baddeleyite-type hafnium dioxide, point defect Ti_Hf, total magnetic moment 1 μB for q = -1 and 2 μB for q = -2
functional: r2SCAN
remark: from an extrapolated curve; such values missed their lab check
Franck–Condon shift dFC in charge state -2, from the geometry of charge state -1: 0.60 eV
electron–phonon coupling strength (Huang–Rhys factor) in charge state -2, from the geometry of charge state -1: 11

exchange reaction Ga(C2H5)3(g) + SiH2Cl2(g) → Ga(C2H5)2Cl(g) + SiH2ClCH2CH3(g)
functional: ωB97M-V//ωB97X-D3(BJ)
remark: not checked against measurements
activation enthalpy at 298 K relative to the separated reactants on the singlet surface: 76.8 kJ mol⁻¹

CH2CCH* → CHCCH* + H* on the Si-terminated CoSi2(111) surface
functional: r2SCAN+rVV10//rev-vdW-DF2
remark: the same calculation in rev-vdW-DF2 missed its lab check
activation energy from the adsorbed reactant: 1.36 eV

nitrogen substituting for oxygen in amorphous indium gallium zinc oxide (In:Ga:Zn = 1:4:1), at an O site with original bond lengths of 1.83 and 1.87 Å (Ga–O) and 2.25 Å (In–O), EF at the CBM, relative to ½N2 and ½O2
functional: r2SCAN
remark: a learned potential made the glass; not checked against measurements, and a related check on crystals missed; one site in one model
ΔEf (charge +1): 6.04 eV
ΔEf (charge -1): 4.04 eV

Mo in place of one W atom in the top plane of the W(100) surface
functional: rev-vdW-DF2
remark: this method missed its lab check on pure metals
substitutional energy of Mo at the W site (μ_Mo and μ_W from the pure solids): -0.39 eV
segregation energy E_seg with respect to the same type of site at a depth of 4.6 Å (negative if this site is favoured): -0.35 eV

the reaction Ta((CH3)3CN)(N(CH3)2)3* → Ta((CH3)3CN)(CH3NCH2)(N(CH3)2)2* + H* on Al-terminated Al3Ta(110) precovered with 15.1 H per nm², 1.86 nm² cell
functional: harmonic transition-state theory on RPBE//rev-vdW-DF2
remark: may be too fast, as any rise to the separated fragments isn't counted
log10 γ (reaction probability per gas-phase collision with the surface, no blocking by the layer, 300 °C): -31.0

wurtzite Al0.67Sc0.33N with B on 16.7% of the cation sites, (0001) film at -1% biaxial strain, one quasi-random Al24Sc16B8N48 cell
functional: r2SCAN+rVV10
remark: not checked against measurements
open-circuit longitudinal sound velocity along the c axis: 8.71 km/s

gaseous Cu(S2CNMe2)2, from the crystal with space group C2/c, 4 formula units per primitive cell
functional: r2SCAN on an unrelaxed geometry taken from a crystal
energy of the S = 3/2 state relative to the S = 1/2 state: 325 kJ/mol

Ni adatom on freestanding pristine 1H-MoS2 monolayer, biaxially stretched by 6%
functional: HSE06+rVV10 on r2SCAN+rVV10 geometries
remark: not checked against measurements
through-sheet diffusion barrier from where the atom lands: 1.24 eV

loss of one H atom from adsorbed CH3N to the surface, forming CH2N* and H*, on Si-terminated WSi2(112) in the tetragonal phase
functional: r2SCAN+rVV10//rev-vdW-DF2
remark: not checked against measurements
reaction energy relative to isolated adsorbed species, without coadsorbate interactions: -0.06 eV

CH2CHCHCH2 adsorbate on the silicon-terminated (112) face of tetragonal-phase MoSi2
functional: rev-vdW-DF2
ZPE change on adsorption: 0.06 eV
adsorbate net charge from Bader charge analysis: -1.12 e
adsorption-induced work function change at a coverage of one adsorbate per 1.24 nm²: -0.29 eV
top harmonic vibrational frequency of the adsorbed species: 3059 cm-1

Rh/TaN/Rh sandwich with fcc (111) metal and a 7-plane, Ta-terminated B1 TaN(111) interlayer, layers given from bottom to top, coincidence supercell of 4:3:4 surface cells, strain ≤ 0.1%, close-packed directions rotated by 30° then 30° from one crystal to the next, both leads in the same orientation
functional: RPBE
remark: the same calculation in r2SCAN missed its lab check; an idealized interface
work of adhesion per unit area of the upper Rh to the TaN: 5.12 J m⁻²

hydroxylated α-Al2O3(0001), with 15.3 bridging OH per nm², adsorbed product of the step O-H* + Hf(OMe)4 → O-Hf(OMe)3* + MeOH, coverage 0.73 per nm²
functional: r2SCAN on r2SCAN+rVV10 geometries
remark: the product may have lower forms
ΔE_vac (adsorbate-covered minus adsorbate-free surface): 0.53 eV

monoclinic CuAl (space group C2/m), point defect Ru_Al, Al 4i site having Cu as its 1NN at 2.43 Å, cell setting with β = 125°
functional: PBEsol
remark: not checked against measurements
ΔEf relative to the most stable Ru site (Cu-rich limit set by E_f = 0 for a native defect): 1.66 eV
ΔEf relative to the most stable Ru site (Al-rich limit set by E_f = 0 for a native defect): 2.59 eV
ΔEf relative to the most stable Ru site (midpoint chemical potentials): 2.13 eV

surface reaction CH3C(C)(CH2)NH2_ads → CH3C(CH2)NH2_ads + C_ads over Co(0001)
functional: optB88-vdW//rev-vdW-DF2
remark: the same calculation in rev-vdW-DF2 missed its lab check
activation energy from the adsorbed reactant: 0.62 eV

Cu(Mn) Σ11 (332)/[1-10] symmetric tilt grain boundary, fcc Cu host with Mn at the boundary, A = 1.20 nm² per solute
functional: PBEsol
remark: the same calculation in r2SCAN missed its lab check
impurity segregation energy from substitutional solution in bulk copper, energetically most favourable site (negative if bound): -0.15 eV

gas-phase dissociation InF3(C2H4)⁺ (rearranged) → InF3 + C2H4⁺
functional: ωB97M-V//ωB97X-D3(BJ)
remark: not checked against measurements
fragmentation energy at 0 K: 0.77 eV

rock salt Al0.75Sc0.25N with In on 8.33% of the cation sites, stress-free, one quasi-random Al32Sc12In4N48 cell
functional: HSE06 on r2SCAN+rVV10 geometries
remark: this method missed its lab check
calculated electronic band gap (counting any defect levels): 3.1 eV

bixbyite indium sesquioxide (space group Ia-3), point defect Cr_In, C2-symmetric In site, charge +1, 2 unpaired electrons, no free-carrier scattering, 1e20 defects/cm³
functional: r2SCAN + T-matrix and Boltzmann transport
remark: this method missed its lab check on dopants that give free carriers; the defect's scattering is probably a little low; leaves out scattering by the defect's spin or reorientation
lattice thermal conductivity reduction at 300 K: 6.6 %
additional thermal resistivity at 300 K: 5.3 m K/kW

the gas-phase dissociative electron attachment e⁻ + GeH3(iBu) → GeH2(iBu)⁻ + H
functional: r2SCAN-D4//ωB97X-D3(BJ)
remark: not checked against measurements
thermodynamic energy threshold E_thr at 0 K: 2.01 eV

polar orthorhombic (Pca21) ZrO2 with Mn on 9.38% of the cation sites and compensating vacancies on 4.69% of the O sites, stress-free, one quasi-random Zr29Mn3O61 cell, lowest unconstrained path found for polarization reversal in 32 formula units
functional: HSE06 on r2SCAN+rVV10 geometries
remark: not checked against measurements; a more distorted form of the stress-free polar phase is lower; its saddle is one of uniform reversal
ferroelectric switching barrier: 12.4 meV per formula unit

amorphous GaZnO_x (Ga/Zn = 5/1), O atom (bonded to 4 Ga; 3.04 Å from the defect) at interstitial H (charge -1; as H on metal; nearest metals Ga at 1.5 Å, Ga at 2.0 Å, Ga at 3.2 Å, Zn at 3.3 Å and Ga at 3.6 Å)
functional: LAK on r2SCAN geometries
remark: such values missed their lab check; a learned potential made the glass; usually not the lowest form at this charge; includes a lasting rearrangement of the glass
nuclear quadrupole coupling constant C_Q of ¹⁷O: 2.85 MHz

amorphous In-Ga-Zn oxide (In:Ga:Zn = 2:1:2), O atom (bonded to 3 In and 1 Ga; 3.77 Å from the defect) at an O vacancy holding two H (charge +2; as one H on metal and a hydroxyl; the missing O was bonded to 3 In and 1 Ga; nearest metals Ga at 1.8 Å, In at 2.3 Å, In at 2.5 Å, In at 2.5 Å and Ga at 3.6 Å)
functional: LAK on r2SCAN geometries
remark: such values missed their lab check; a learned potential made the glass; the sign means little, as η is near 1
nuclear quadrupole coupling constant C_Q of ¹⁷O: -2.27 MHz

Ti-doped InGaZnO4 (R3m, 11.1% of Zn sites substituted, 1.4×10²¹ cm⁻³), host crystal with unmixed Ga and Zn layers at its undoped r2SCAN lattice constants, regularly spaced neutral dopants, without spin-orbit effects
functional: HSE06 on r2SCAN geometries
remark: not checked against measurements
calculated undoped band-gap energy Eg0: 2.995 eV

amorphous form of InGaZnO4, O atom (bonded to 2 In, 1 Ga and 1 Zn; to 2 In and 2 Ga without the defect; 2.44 Å from the defect) at an O vacancy holding two H (charge 0; as two H on metals; the missing O was bonded to 1 In and 2 Ga; nearest metals Ga at 2.0 Å, Ga at 2.0 Å, In at 2.4 Å, Zn at 2.9 Å and Zn at 3.0 Å)
functional: r2SCAN
remark: such values missed their lab check; a learned potential made the glass
nuclear quadrupole coupling constant C_Q of ¹⁷O: 4.38 MHz
quadrupolar asymmetry: 0.71

gas-phase dissociative ionization e⁻ + TaEtCl2 → TaCl2⁺ + C2H5 + 2 e⁻
functional: ωB97M-V//ωB97X-D3(BJ)
remark: not checked against measurements; a ground state's spin is unsure
thermodynamic energy threshold E_thr at 0 K: 10.64 eV

fluorinated m-ZrO2(001), with 7.5 bridging F per nm², after adsorbing 5.6 HF per nm², removal of one surface atom as ZrF4(g), 1.07 nm² surface cell
functional: HSE06//r2SCAN+rVV10
remark: not checked against measurements; a rebuilt layer, which a real surface needn't reach; an upper bound
removal energy at the easiest site found, with any ligands taken from the surface: 2.71 eV

gas-phase dissociation MoCpCl2⁻ → MoCpCl⁻ + Cl
functional: ωB97M-V//ωB97X-D3(BJ)
remark: not checked against measurements
fragmentation energy at 0 K: 4.76 eV

loss of one H atom from adsorbed CH3C(CH2)OH to the Ru(10-15) surface, leaving CH3C(CH)OH* and H*
functional: harmonic transition-state theory on RPBE//rev-vdW-DF2
base-10 logarithm of the forward reaction rate constant in s⁻¹ at 200 °C: 7.7
base-10 logarithm of the forward reaction rate constant in s⁻¹ at 300 °C: 8.6
base-10 logarithm of the forward reaction rate constant in s⁻¹ at 400 °C: 9.2
lg(k_rev/s⁻¹) at 300 °C, site-normalised, unit coverages: 7.0
log10 γ at 300 °C, γ = reaction probability per gas-surface collision: -1.8

initially bare Si(100), with buckled dimers (p(2×2)), then modified (added Cl: 6.8 per nm²), recoil ejection of Cl from the surface, kick along the outward normal to the Cl atom, which has 1 Cl-Si bond to the surface and is outermost, 1.18 nm² cell at 0 K
functional: PBEsol on r2SCAN geometries
remark: the same calculation in r2SCAN missed its lab check on differences between elements' cohesive energies
neutral Cl removal energy at frozen geometry: 4.33 eV

Mg and Si co-doped wurtzite GaN (25% and 25% of cation sites, respectively), cell and ions relaxed to zero stress, single Ga24Mg12Si12N48 SQS cell
functional: r2SCAN+rVV10
effective number of nearest neighbors of N: 3.5
average bond length of N: 1.885 Å

the gas-phase dissociative electron attachment e⁻ + Hf(OMe)4(OH2) → Hf(OMe)4⁻ + H2O
functional: r2SCAN-D4//ωB97X-D3(BJ)
remark: not checked against measurements
thermodynamic energy threshold E_thr at 0 K: 1.05 eV